Simulation summary

Calculations on a Ga atom (bonded to 4 O at 1.80 to 1.95 Å) in reduced-density amorphous InGaZnO<sub>4</sub> (ρ = 5.53 g cm⁻³) (pristine, quenched model 1) with LAK on r2SCAN geometries (remark: such values missed their lab check; a learned potential made the glass) yield a quadrupole coupling C_Q of ⁷¹Ga of 25.5 MHz.